| Formula | Theory | Remark | Adatom hop rate per path along the second-easiest diffusion direction at 25 °C [s⁻¹] | Adatom hop rate per path along the second-easiest diffusion direction at 100 °C [s⁻¹] | Adatom hop rate per path along the second-easiest diffusion direction at 250 °C [s⁻¹] | Adatom hop rate per path along the second-easiest diffusion direction at 400 °C [s⁻¹] |
|---|---|---|---|---|---|---|
| a single Ir adatom on Cu(110) under 1.5% of biaxial compression | transition-state theory on r2SCAN+rVV10 | not checked against measurements; a lower route may have been missed; the adatom is metastable, as it's lower once it enters or rearranges the surface | 1.2e-28 | 1.7e-20 | 3.2e-11 | 4.6e-06 |
| individual Cu atom on the (211) surface of W | transition-state theory on PBEsol | the same calculation in r2SCAN+rVV10 missed its lab check on barriers | 0.00018 | 0.32 | 1600 | 180000 |
| a single Cl adatom on bare cubic TaN(100), distorted | transition-state theory on r2SCAN+rVV10 with rev-vdW-DF2's prefactor | this method missed its lab check on barriers; the program warned about an electronic state; the slab's magnetism may be an artefact; a soft, vacancy-free slab, unlike the real crystal | 2100 | 140000 | 1.6e+07 | 2.3e+08 |
| individual Ir adatom on the (110) face of iridium | transition-state theory on RPBE with PBEsol's prefactor | the same calculation in r2SCAN+rVV10 missed its lab check on barriers | 2.9e-11 | 1e-06 | 0.15 | 110 |
| individual Ru atom on the (100) surface of Mo | transition-state theory on PBEsol | the same calculation in r2SCAN+rVV10 missed its lab check on barriers; a lower route may have been missed; a lower site may have been missed | 2.4e-11 | 9.7e-07 | 0.17 | 140 |
| single Si adatom on bare Si(100), with buckled dimers (p(2×2)) | transition-state theory on PBEsol with r2SCAN+rVV10's prefactor | the same calculation in r2SCAN+rVV10 missed its lab check on barriers; probably depends on the cell's size | 1.1e-06 | 0.0078 | 200 | 56000 |
| single Ru adatom on clean NiSi(010) (Pnma setting with b as the shortest axis) | transition-state theory on RPBE with r2SCAN+rVV10's prefactor | the same calculation in r2SCAN+rVV10 missed its lab check on barriers; probably depends on the cell's size; the thin slab distorts; the surface is metastable, as it has a lower form | 3.9e-41 | 2.1e-30 | 3.7e-18 | 2.3e-11 |
| lone Co ad-atom directly on AlN(101̄0), with no layer in between | transition-state theory on r2SCAN+rVV10 | this method missed its lab check on barriers; functionals disagree on its spin | 2.6e-09 | 4.9e-05 | 3.8 | 1900 |
| individual Mo atom on the (110) surface of Rh | transition-state theory on r2SCAN+rVV10 with PBEsol's prefactor | this method missed its lab check on barriers; the adatom is metastable, as it's lower once it enters or rearranges the surface; the slab's magnetism may be an artefact | 6.1e-17 | 3.2e-11 | 0.00010 | 0.42 |
| a single Pt adatom on bare GaN(10-10) | transition-state theory on HSE06//r2SCAN+rVV10 with r2SCAN+rVV10's prefactor | the same calculation in r2SCAN+rVV10 missed its lab check on barriers | 8.6e-17 | 4.4e-11 | 0.00015 | 0.60 |
| a single Mo adatom on Al(110) | transition-state theory on r2SCAN+rVV10 | this method missed its lab check on barriers; the adatom is metastable, as it's lower once it enters or rearranges the surface; a lower route may have been missed | 3.6e-25 | 1.1e-17 | 3.4e-09 | 0.00017 |